* substitutional rhodium on an titanium site in a-Ti<sub>35</sub>Al<sub>15</sub>N<sub>50</sub>, mean over sites: DFT-r2SCAN (remark: not checked against measurements; a learned potential made the glass; only 1 site gave a value; sites were chosen for an easy hop of the host's atom) binding energy with an adjacent titanium vacancy, positive when binding is favorable -0.53 eV, vacancy-assisted diffusion activation energy measured from the Ti self-diffusion value (difference of migration barriers, less the binding to the vacancy) 0.83 eV
* Rh on Ti's site in amorphous TiB2, mean over sites: RPBE on r²SCAN geometries (remark: not checked against measurements; a learned potential made the glass; some hops differ from the host atom's; sites were chosen for an easy hop of the host's atom) binding energy with an adjacent titanium vacancy, positive when binding is favorable 0.00 eV, vacancy-assisted diffusion activation energy measured from the Ti self-diffusion value (difference of migration barriers, less the binding to the vacancy) -0.42 eV